Computed values

When the niobium monoxide–gallium nitride (000-1) interface is calculated with r2SCAN with HSE06 band edges (remark: this method failed its lab check), the φBn is 1.02 eV and the φBp is 2.14 eV.